Computed values

* 4H-CSi, gadolinium on the carbon site, substitutional site 2a, coordination number 4 with Si ligands, mean bond length at the site 1.89 Å: r2SCAN nearest-neighbour distance d<sub>NN</sub> of Gd (neighbour: C), charge +5 2.51 Å, Gd displacement from the ideal lattice site, charge state +5 0.99 Å, nearest-neighbour distance d<sub>NN</sub> of Gd (neighbour: C), charge +4 2.49 Å, Gd displacement from the ideal lattice site, charge state +4 0.99 Å, nearest-neighbour distance d<sub>NN</sub> of Gd (neighbour: Si), charge +3 2.37 Å, Gd displacement from the ideal lattice site, charge state +3 1.00 Å